wurtzite AlN (space group P63mc), Si on Al's site next to a vacancy of N, charge -1, spin 1/2, about Cs symmetry, nucleus: Al with 4 N at 1.86 to 1.90 Å, 5.24 Å from the atom with the most spin, mean of 2 alike; DD-PBE0 on HSE06 geometries (remark: the isotropic part lacks core polarization); ²⁷Al Fermi contact coupling A_iso 28.5 MHz; axial part b of the aluminum-27 hyperfine interaction (A∥ = A_iso + 2b) 1.72 MHz